First-principles data

Formula  System  Method  Remark  Result
In on Nb's site in amorphous NbN  mean over sites  RPBE on r²SCAN geometries  not checked against measurements; a learned potential made the glass; some hops differ from the host atom's; sites were chosen for an easy hop of the host's atom  E_bind to an adjacent Nb vacancy (> 0 for attraction) 0.32 eV
Sb atom occupying an Nb site in amorphous Ni₆₀Nb₄₀  unweighted average over sites  r2SCAN meta-GGA  not checked against measurements; a learned potential made the glass; only 1 site gave a value; sites were chosen for an easy hop of the host's atom  E_bind to an adjacent Nb vacancy (> 0 for attraction) -0.02 eV; Em into a neighbouring V_Nb 0.41 eV